First-principles data

formula	space group	functional	number of 6d electrons per thorium atom in filled states	occupied Th 6d band centre relative to E_F [eV]	number of 5f electrons per thorium atom in filled states	occupied Th 5f band centre relative to E_F [eV]	number of 3d electrons per copper atom in filled states	occupied Cu 3d band centre relative to E_F [eV]
ThCu5In	No. 62	r²SCAN	3.2	-2.92	0.6	-1.91	9.7	-3.17